Simulation summary

formula	symmetry	case	theory	result
PdInSn2	P-3m1, no. 164	+2.4% equibiaxial strain in (10-10)	PBEsol	unit cell dimension c 5.552 angstrom; crystal density 7.939 g/cc; ⟨dNN⟩ 2.763 angstrom; minimum first-shell coordination distance d_min of Pd 2.759 angstrom; maximum first-shell bond length around palladium 2.793 angstrom; strain perpendicular to the (10-10) plane -2.689 %
MnCoPd3Ni3	P-4m2, no. 115	+1.5% equibiaxial strain in (100)	PBEsol	unit cell dimension c 7.544 angstrom; crystal density 10.10 g/cc; ⟨dNN⟩ 2.574 angstrom; minimum first-shell coordination distance d_min of Mn 2.578 angstrom; maximum first-shell bond length around manganese 2.628 angstrom; strain perpendicular to the (100) plane -1.993 %